Simulation summary

r²SCAN+rVV10 predicts that Cd2Ti3B4 (P-3m1, No. 164) has a bulk modulus of 151 GPa. r2SCAN gives the H_i defect in tetragonal Ni2BaAs2 a binding energy of one added H atom of -0.48 eV, a volume that one added H atom takes up of 6.6 Å³ and a change of the cell's net moment with one H atom added of 0.00 μB. PBEsol predicts that Nb2Cd2O7 (Ima2, No. 46) has a magnetic moment of 0.00 μB/atom. r2SCAN gives SnMgP2(110) (Pna21, No. 33) a surface energy of 0.76 J/m2. r2SCAN gives PtAgO3(0001) (R-3, No. 148) (slab: large) an adsorption energy of O by r2SCAN of 3.37 eV, an adsorption energy of OOH by r2SCAN of 4.31 eV and an adsorption energy of O less that of OOH by r2SCAN of -0.94 eV. r2SCAN gives a neutral Tl vacancy in TlAgMgCdSe4 (I-4) (Tl-rich) a formation energy of 3.69 eV. r²SCAN+rVV10 gives Sb2SeS2 (R-3m, No. 166) a magnetic moment of 0.00 μB/atom. r2SCAN gives Ag2GeS3(010) (Cmc21, No. 36) a surface energy of 0.28 J/m2.